1. Ga3AlPAs3 (space group #25), -1.5% strain applied along the [100] axis: SCAN E_strained − E_unstrained 2.000 meV atom⁻¹, uniaxial stress σ (positive in tension) -1.996 GPa
2. epsilon-dititanium nitride (space group #136), shear strain of +4.5% between the [110] and [001] directions: GFN1-xTB (tight binding) E_strained − E_unstrained 6.632 meV atom⁻¹, shear stress τ 3.811 GPa
3. cubic silver phosphate, +1.6% strain applied along the [001] axis: MACE-MPA-0 (machine-learned potential) E_strained − E_unstrained 0.472 meV atom⁻¹, uniaxial stress σ (positive in tension) 0.647 GPa
4. SrSbVO5 (space group #2), under biaxial strain of -2% in the (100) plane: SevenNet-0 (machine-learned potential) E_strained − E_unstrained 2.397 meV atom⁻¹, direction-averaged in-plane stress σip (positive for tension) -1.238 GPa
5. Cd2Hg2Te3S (space group P1), -1% uniaxial strain along [001]: r²SCAN E_strained − E_unstrained 0.260 meV atom⁻¹, uniaxial stress σ (positive in tension) -0.228 GPa
6. TeBr (space group C2/m), +1.12% shear strain between [010] and [100]: r2SCAN+D3(BJ) E_strained − E_unstrained 0.178 meV atom⁻¹, shear stress τ 0.153 GPa
7. ZnCdHg4S2Se4 (space group #8), under biaxial strain of +4.5% in the (100) plane: GGA-PBEsol E_strained − E_unstrained 24.52 meV atom⁻¹, direction-averaged in-plane stress σip (positive for tension) 3.345 GPa
8. CuAl6 (space group #139), under biaxial strain of -2.25% in the (001) plane: SevenNet-0 (machine-learned potential) E_strained − E_unstrained 5.893 meV atom⁻¹, direction-averaged in-plane stress σip (positive for tension) -2.815 GPa
9. LiLa2TaO6 (space group P21/c), +1.2% shear strain between [100] and [010]: GGA-PBEsol E_strained − E_unstrained 0.273 meV atom⁻¹, shear stress τ 0.573 GPa
10. A15 Zr3Au (space group Pm-3n), -1.5% biaxial strain in the (111) plane: r²SCAN (remark: doubtful) E_strained − E_unstrained 4.991 meV atom⁻¹
11. CrPd3 (space group I4/mmm), -0.8% biaxial strain in the (001) plane: GGA-PBEsol E_strained − E_unstrained 1.121 meV atom⁻¹, direction-averaged in-plane stress σip (positive for tension) -1.714 GPa
12. Au (space group Fm-3m), -2.4% uniaxial strain along [110]: GGA-PBEsol (remark: doubtful: the k-mesh, or the interpolation on it, may be too coarse) E_strained − E_unstrained 2.267 meV atom⁻¹, uniaxial stress σ (positive in tension) -3.544 GPa
13. Cu9In2Ge (space group #123), under biaxial strain of +1% in the (110) plane: PET-OMAD-S (machine-learned potential) E_strained − E_unstrained 1.497 meV atom⁻¹, direction-averaged in-plane stress σip (positive for tension) 1.793 GPa
14. NiMoF6 (space group #148), -1.2% strain applied along the [0001] axis: MACE-MPA-0 (machine-learned potential) E_strained − E_unstrained 0.381 meV atom⁻¹, uniaxial stress σ (positive in tension) -0.680 GPa
15. C5H13N3O3 (space group #2), under biaxial strain of -2% in the (001) plane: r2SCAN+rVV10 E_strained − E_unstrained 1.162 meV atom⁻¹, direction-averaged in-plane stress σip (positive for tension) -1.053 GPa
16. YNi2Zn (space group #51), shear strain of +1.2% between the [100] and [001] directions: PET-OMat-S (machine-learned potential) E_strained − E_unstrained 0.122 meV atom⁻¹, shear stress τ 0.221 GPa